First-principles data

DFT (r2SCAN) predicts that Ba-site Zr (ZrBa) in tetragonal BaO$_2$ (I4/mmm, no. 139) (1 in 16) (remark: doubtful: the cells may differ in a second way, such as a distortion that only some of them made, so their differences needn't come from the stated change) has a substitution energy of -1.75 eV.
vdW-DF-C09 predicts that Al-site Co (CoAl) (site 1 of 3) in Cu$_3$GaAl$_2$Se$_6$ (C2, no. 5) (1 in 8) (remark: doubtful: it includes the strain energy of another functional's geometry) has a substitution energy of 2.50 eV.
r²SCAN+D3(BJ) gives Si-site Ga (GaSi) (site 2 of 3) in SiC (C2, no. 5) (1 in 15) (remark: doubtful: it includes the strain energy of another functional's geometry) a substitution energy of -0.55 eV.
hybrid DFT (HSE06) gives Si-site Al (AlSi) (next to 3 Co and 1 Ni) in TaCoNiSi$_3$ (R3m, no. 160) (1 in 12) a substitution energy of 0.57 eV.